Simulation summary

Within DFT (r2SCAN), Tm3InO (Pm-3m) is found to have a r2SCAN resistivity of a square wire of width 8 nm at 300 K, including any spin-orbit correction of 45.5 μΩ·cm, a Drude relaxation time at 300 K (r2SCAN, with any spin-orbit correction) of 8.5 fs, a phonon-limited resistivity at 77 K from the Ziman formula (r2SCAN, including any spin-orbit correction) of 5.26 μΩ·cm, a ħω_p (r2SCAN, incl. any SOC correction) of 4.26 eV, a phonon-limited (1/ρ)(dρ/dT) at T = 300 K of 0.372 % per K and a r2SCAN electrical resistivity anisotropy ratio (max/min, including any SOC correction) of 1.00. Within DFT (r2SCAN), the (01-18) face of ZrFe<sub>3</sub> (R-3m, no. 166) is found to have an E<sub>vac</sub> − E<sub>F</sub> of 3.8 eV. Mn<sub>2</sub>CrI<sub>4</sub>Br<sub>2</sub> (C2/m, no. 12) was studied in DFT (r2SCAN), where its incompressibility equals 13 GPa. Within DFT (r2SCAN), the (100) face of W<sub>2</sub>AlB<sub>2</sub> (P4/mbm, no. 127) is found to have a surface energy σ of 2.8 J/m². Within r²SCAN, with independent particles, LaY<sub>3</sub>Pt<sub>3</sub>Ag (Pmm2, no. 25) is found to have a k<sub>film</sub>(248 nm) of 2.09 and a film n at 248 nm of 1.81. CaFeO<sub>2</sub> (P-42<sub>1</sub>m, no. 113) was studied in hybrid DFT (HSE06), where its calculated E<sub>g</sub> equals 2.4 eV. Within r²SCAN+rVV10, La<sub>2</sub>Rh<sub>3</sub>Bi<sub>2</sub> (Pmmn, no. 59) is found to have a density ρ of 9.97 g/cm³, a signed distance to the hull of all other phases (positive above) of -47 meV per atom, an E<sub>coh</sub> per atom of 5.24 eV per atom and a DOS at E<sub>F</sub> of 0.51 per eV per atom. Within DFT (r2SCAN), Bi4O7 (P-1) is found to have a heat of formation of -1.2 eV per atom. Within DFT (r2SCAN), Ag<sub>3</sub>Hg<sub>2</sub>In<sub>3</sub>Te<sub>8</sub> (P-4, no. 81) is found to have an incompressibility of 41 GPa. The (001) surface of Ca2MgWO6 (P21/c) was studied in DFT (r2SCAN), where its surface energy σ equals 1.4 J/m². stannite-type Cu<sub>2</sub>HgGeTe<sub>4</sub> (temperature: 300, mass of: Hg, mass: 112.4) was studied in Boltzmann equation in r²SCAN+rVV10, with Hg's mass set to 112.4, where its mean relative phonon linewidth at 300 K (BTE, r2SCAN, one element's mass changed) equals 2.05 %, its share of κ<sub>lat</sub> due to interband phonon tunnelling at 300 K (r2SCAN, Boltzmann equation, mass substitution on one element) equals 2.53 %, its relative weight of four-phonon processes in the scattering of heat-conducting phonons at 300 K after changing the mass of one atomic species (r2SCAN Boltzmann transport) equals 22.8 % and its mean free path Λ<sub>50</sub> at which the normalized cumulative κ<sub>lat</sub> reaches 0.5 (r²SCAN BTE, one element's mass modified, T = 300 K) equals 80.9 nm. Within Boltzmann equation in r²SCAN, calcite-type indium borate (R-3c, no. 167) is found to have a relative coherence contribution to the lattice thermal conductivity at 300 K (BTE, r2SCAN) of 1.69 %, a lattice thermal conductivity anisotropy ratio κ<sub>max</sub>/κ<sub>min</sub> at 300 K (BTE, r2SCAN) of 1.01, a minimum over directions of the lattice thermal conductivity κ<sub>l</sub> at 300 K from r2SCAN Boltzmann transport of 16.56 W/m-K, an average relative linewidth ⟨Γ/ω⟩ at 300 K from the r2SCAN phonon Boltzmann equation of 1.06 % and a mean κ<sub>lat</sub> at T = 300 K obtained by solving the phonon Boltzmann equation with r2SCAN force constants of 16.64 W/m-K. Cs<sub>2</sub>NaCrCl<sub>6</sub> (Fm-3m, no. 225) was studied in hybrid DFT (HSE06), where its calculated direct band gap equals 3.88 eV, its density ρ equals 3.27 g/cm³ and its signed distance to the hull of all other phases (positive above) equals 1 meV per atom. BiSc<sub>3</sub>Te<sub>2</sub> (Immm, no. 71) was studied in r²SCAN, from the optical spectrum, where its free-carrier plasma frequency ω<sub>p</sub> equals 4.15 eV. The (11-1) surface of Hf3ZrO8 (P1) was studied in DFT (r2SCAN), where its surface energy σ equals 1.4 J/m². Ba<sub>2</sub>CrO<sub>4</sub> (P2<sub>1</sub>/c, no. 14) was studied in r²SCAN+U (remark: the magnetic order is undecided), where its maximum atomic magnetic moment μ<sub>max</sub> equals 1.48 μ_B. Cu<sub>6</sub>Zn<sub>3</sub>Sn<sub>3</sub>Se<sub>4</sub>S<sub>8</sub> (Cm, no. 8) was studied in DFT (r2SCAN), where its shear modulus μ equals 30 GPa and its tensile modulus equals 79 GPa. InAlSb<sub>2</sub> (I-42d, no. 122) was studied in hybrid DFT (HSE06), where its calculated direct band gap equals 1.34 eV. Within DFT (r2SCAN), LiLuS<sub>2</sub> (R-3m, no. 166) is found to have a density ρ of 5.26 g/cm³, a signed distance to the hull of all other phases (positive above) of -73 meV per atom and an E<sub>coh</sub> per atom of 5.05 eV per atom. Within derived from displacements and Berry phases for the dielectric response (r²SCAN), Gd<sub>3</sub>GaO<sub>6</sub> (Cmc2<sub>1</sub>, no. 36) is found to have an average frequency of the IR-active modes of 228 cm⁻¹. ZnBe3Se4 (R3m) was studied in Boltzmann equation in r²SCAN, where its relative coherence contribution to the lattice thermal conductivity at 300 K (BTE, r2SCAN) equals 0.88 %, its lattice thermal conductivity anisotropy ratio κ<sub>max</sub>/κ<sub>min</sub> at 300 K (BTE, r2SCAN) equals 1.74, its minimum over directions of the lattice thermal conductivity κ<sub>l</sub> at 300 K from r2SCAN Boltzmann transport equals 18.28 W/m-K, its average relative linewidth ⟨Γ/ω⟩ at 300 K from the r2SCAN phonon Boltzmann equation equals 0.48 % and its mean phonon thermal conductivity at 300 K calculated with the r2SCAN functional equals 27.3 W/m-K. Within hybrid DFT (HSE06), Sr3Ga3SbSi2O14 (P321) is found to have a heat of formation of -2.6 eV per atom. Zr<sub>5</sub>TaC<sub>6</sub> (C2/m, no. 12) was studied in anisotropic Eliashberg theory in r²SCAN, where its anisotropic Eliashberg T<sub>c</sub> (r2SCAN) equals 0.1 K. Ag<sub>2</sub>ZnSnTe<sub>4</sub> (I-4, no. 82) was studied in DFT (r2SCAN), where its κ<sub>lat</sub> along the a axis at 300 K from the phonon Boltzmann equation in r2SCAN equals 1.70 W/m-K, its phonon thermal conductivity along b at 300 K from r²SCAN Boltzmann transport calculations equals 1.70 W/m-K, its lattice thermal conductivity along the c axis at 300 K (BTE, r2SCAN) equals 1.66 W/m-K, its phonon MFP at 50% of cumulative κ<sub>L</sub> at 300 K from the Boltzmann transport equation with r2SCAN equals 109.8 nm, its r2SCAN-BTE orientationally averaged lattice thermal conductivity at 300 K in the isotopically pure limit equals 1.69 W/m-K and its Γ<sub>4ph</sub>/Γ<sub>total</sub> of heat-carrying phonons at 300 K (r2SCAN, BTE) equals 26.1 %.